Calculated properties

Compound  System  Method  Remark  Ground-state QTAIM charge of Si [e]  Bader atomic charge q(Si) in the core-hole final state, hole charge counted [e]
Si(100)-(2×1) with two H atoms per dimer, one at each end  surface Si atom (bonded to 4 Si, and to Ni of the adsorbate; 1.1 Å below the adsorbate-free surface's top heavy atom) beside the adsorbed product of the step Si-H* + Ni(acac)2 → Si-Ni(acac)* + Hacac, adsorbed at a surface density of 0.85 × 10¹⁴ per cm²  r2SCAN on r2SCAN+rVV10 geometries  the product may have lower forms  -0.06  -1.33